Computed values

crystal, space group, system, observed, method, remark, result
Cd2SSe, R-3m, -, -, PET-OMAD-S (machine-learned potential), -, V/N 21.0 Å³/atom
GeSnSSe, R3m, -, -, PBE, -, electron effective mass m* 0.16 m_0
Mo3W5, P2, external pressure of 12 GPa, -, r2SCAN, -, D(E) averaged from about 0.2 eV below to about 0.2 eV above EF 0.447 states/eV per atom
TaInPCl, -, "sheet, +1.5% biaxial strain in its plane", -, HSEsol, -, computed E_gap 0.00 eV
AlZn3Na, P6/mmm, -, -, r2SCAN, doubtful, D(E) averaged from about 0.2 eV below to about 0.2 eV above EF 0.302 states/eV per atom
Zn2GeSiN4, Pc, -, -, SevenNet-0 (machine-learned potential), -, V/N 11.1 Å³/atom
In4Ag6AuPd, Cm, -, -, PBEsol, -, D(E) averaged from about 0.4 eV below to about 0.4 eV above EF 0.303 states/eV per atom
PtMo2, R32, -, -, MACE-MPA-0 (machine-learned potential), -, E_form -0.15 eV/atom
AlInS3, R3c, biaxially strained by +2% in the (0001) plane, -, GLLB-SC, -, mh* (harmonic average over directions) 0.782 m_0
TiSn2SSe5, P3m1, +3% uniaxial strain along [11-20], -, rev-vdW-DF2, -, V/N 24.6 Å³/atom
FeSi-type osmium monosilicide, P213, -, -, PBE, -, polycrystalline Poisson's ratio ν (Hill average) 0.335
Ba2ZrTiO6, Pmm2, -1.5% biaxial strain in the (001) plane, -, AM05, -, electron effective mass m* 0.67 m_0
PbF2 (lead fluoride), Fm-3m, external pressure of 2.5 GPa, "PbF2 (cubic, Fm-3m) at ambient pressure: band gap 5.0 eV", PBEsol+SOC, -, computed Eg (direct) 4.306 eV
HfSn3O8, I-42m, at 5 GPa, -, PBEsol, -, electron effective mass m* 0.23 m_0
Li5NaP2, P3m1, -, -, PBEsol, -, lowest ω_opt(Γ) (< 0 if imaginary) 112.7 cm-1
NbRuAgAl, F-43m, -, -, PBEsol, doubtful: it includes the strain energy of another functional's geometry, E_form -0.09 eV/atom
NiPtSi, P63/mmc, -, -, PBEsol, -, lattice parameter a 3.980 Å; length of lattice vector c 5.421 Å; ρ 12.59 g/cm^3; nearest-neighbor distance averaged over all atoms 2.421 Å; minimum distance from Ni to its nearest neighbors 2.298 Å; largest Ni–ligand distance in the first coordination shell 2.298 Å
hcp lithium, P63/mmc, -, -, MEAM (force field), -, lowest ω_opt(Γ) (< 0 if imaginary) 128.8 cm-1
W3GeSi5, Fmm2, -2% uniaxial strain along [001], -, WC, doubtful, D(E) averaged from about 0.2 eV below to about 0.2 eV above EF 0.084 states/eV per atom
CdHgZn3Te5, Cm, +1% uniaxial strain along [001], -, Stillinger-Weber (force field), -, "strain energy 0.392 meV per atom; uniaxial stress (+ tensile, − compressive) 0.416 GPa"
ZrHfN2, P4/mmm, "ε_[100] = +2%, uniaxial", -, r2SCAN, without LO-TO splitting, ω_max(Γ) 515 cm-1
Nb2TaN3, P3m1, -, -, PBEsol, -, V/N 12.8 Å³/atom
NbTaTiC3, P-3m1, P-3m1 atomic arrangement with 33% mixed pairs, -, PET-OMat-S (machine-learned potential), -, V/N 11.0 Å³/atom
Pt4SiGe5, Imm2, -, -, PBE, -, D(E) averaged from about 0.2 eV below to about 0.2 eV above EF 0.492 states/eV per atom